{"compound": "YbAuIn", "space_group": "P-62m", "system": "(10-10) surface, slab thickness = 6.7 Å", "method": "GGA-PBEsol", "remark": "doubtful", "DOS within ~0.2 eV of EF [states/eV per atom]": 1.397}
{"compound": "HfZrCoNi", "space_group": "Amm2", "system": "(110) surface, slab thickness = 7.6 Å", "method": "mBEEF", "DOS within ~0.2 eV of EF [states/eV per atom]": 0.846}
{"compound": "TaAu5", "space_group": "C2/m", "system": "(100) surface, 6.0 Å film", "method": "DFT-LDA", "DOS within ~0.2 eV of EF [states/eV per atom]": 0.500}
{"compound": "ScZrBi", "space_group": "P4/nmm", "method": "SCAN+rVV10", "DOS within ~0.2 eV of EF [states/eV per atom]": 0.859}